DFT results

Within GGA-PBEsol, LaPdIrGe$_{2}$ [I-4m2, tetragonal] is found to have an elastic constant C$_{33}$ of 181.4 GPa, an elastic constant C$_{44}$ of 70.70 GPa, a direction-averaged Drude plasma frequency of 3.278 eV, an unscreened plasma energy in the basal plane of 3.304 eV, a c-axis Drude plasma frequency of 3.225 eV and an orientationally averaged ρλ figure of merit of 15.94 10⁻¹⁶ Ω m². LuRuSn [P4/nmm] was studied in GGA-PBEsol, where its elastic constant C$_{33}$ equals 177.7 GPa, its elastic constant C$_{44}$ equals 10.00 GPa, its direction-averaged Drude plasma frequency equals 3.535 eV, its unscreened plasma energy in the basal plane equals 3.776 eV, its c-axis Drude plasma frequency equals 2.995 eV and its orientationally averaged ρλ figure of merit equals 16.79 10⁻¹⁶ Ω m².